- Y$_3$As$_2$P in P-3m1: DFT (r2SCAN) average net Bader charge per Y atom 1.84 e, average net Bader charge per As atom -1.82 e, average net Bader charge per P atom -1.89 e